We ran PBEsol on Cd2Zn5S7 (R3m) and found that its orientationally averaged refractive index in the long-wavelength limit is 2.487.
When tetragonal CaCdF4 (I41/amd, tetragonal) is calculated with WC, the bulk elastic modulus is 99 GPa.